DFT results

Pd6NbSb (P4/mmm, no. 123) | DFT-PBEsol | bulk modulus B 195 GPa
Zn2Zr7HfMg2 (I4mm, no. 107) | PET-OMat-S (machine-learned potential) | bulk modulus B 70 GPa
TaZrP (P-62m, no. 189) | DFT-PBEsol | bulk modulus B 195 GPa
Al3CoRh2 (P4/mmm, no. 123) | PET-OMat-S (machine-learned potential) | bulk modulus B 183 GPa
AlMgCa (Imma, no. 74) | DFT-PBEsol | bulk modulus B 43 GPa
NbW2C2Si (Amm2, no. 38) | DFT-PBEsol | bulk modulus B 273 GPa
InAl2Ag3Zr6 (Cmmm, no. 65) | DFT-PBEsol | bulk modulus B 113 GPa
PtSnHf2Se8 (P2/m, no. 10) | rVV10 | bulk modulus B 37 GPa